According to binary-encounter-Bethe (BEB) theory on G0W0 levels//ωB97X-D3(BJ), gaseous Ni(CO)2(thf) (name: dicarbonyl(tetrahydrofuran)nickel) (remark: not checked against measurements) has a total EI cross section (50 eV) of 21.0 Å², a total EI cross section (70 eV) of 23.1 Å², a total EI cross section (100 eV) of 23.4 Å², a total EI cross section (200 eV) of 20.2 Å², a total EI cross section (500 eV) of 12.8 Å² and a total EI cross section (1000 eV) of 8.09 Å². At the DFT-r2SCAN level, cubic SrTiO3 (Pm-3m) with Ge on 6.25% of the Ti sites (1.0×10²¹ cm⁻³) (periodic array of neutral dopants, at the undoped r2SCAN lattice, no spin-orbit coupling) (remark: not checked against measurements) shows a cell volume times rms matrix element of the dopant potential between conduction states separated by 0.80 Å⁻¹ and lying 0.09 eV from the band edge of 75 eV Å³. At the DFT-PBEsol level, Tiᵢ migration in hafnium silicate (#141) (path: the lowest for long-range travel along one line, charge +4) (remark: depends on the cell's size; not checked against measurements) shows an activation barrier for hopping of 1.00 eV. According to PBEsol on HSE06 geometries, a manganese atom occupying a lanthanum lattice site in hexagonal lanthana (charge -1, spin 5/2, about C3v symmetry, nucleus: O with 1 Mn at 2.08 Å and 3 La at 2.41 to 2.48 Å, 2.08 Å from the atom with the most spin, mean of 3 alike) has a ¹⁷O Fermi contact term of -3.52 MHz, a ¹⁷O anisotropic HFCC A_aniso (A∥ = A_iso + 2A_aniso) of 0.47 MHz, an electric quadrupole interaction constant eQV_zz/h of O-17 of -1.71 MHz and an integrated spin magnetization in the atom's Voronoi volume of 0.090 electrons. At the rev-vdW-DF2 on r²SCAN+rVV10 geometries level, the reaction Si-O + HF → Si-F + H-O of one molecule with one Si-O bond in non-crystalline La₂Si₂O₇ (attack on the Si of one SiO4 unit, at a 1.64 Å bond selected for a low-lying product, leaving O shared by 1 Si and 2 La at 96° and 108° to that bond) (remark: not checked against measurements; a learned potential made the glass; other bonds change too; the search is unsure in glasses with a metal) shows a ΔE(free molecule + empty glass → pre-reaction complex) of -0.68 eV. According to rev-vdW-DF2//r²SCAN+rVV10, the reaction H(g) → H(surface) on H/Ag(111) with 1.2 H atoms nm⁻² adsorbed on the originally clean surface (A = 0.86 nm² per surface cell) (remark: r2SCAN+rVV10 missed its lab check) has an avg. reaction energy, zero to current coverage of -2.21 eV. At the r²SCAN+rVV10 level, Be and Ge co-doped wurtzite GaN (25% and 25% of cation sites, respectively) (zero external stress, random alloy modelled by one Ga₂₄Be₁₂Ge₁₂N₄₈ SQS) (remark: not checked against measurements) shows a √(C33^D/ρ) of 8.62 km s⁻¹. At the optB86b-vdW on r²SCAN geometries level, an interstitial antimony atom in AlCTi₂ (#194) (remark: not checked against measurements; it pushes an atom of Al off its site) shows a Sb defect formation energy (reference: elemental bulk Sb) of -0.04 eV.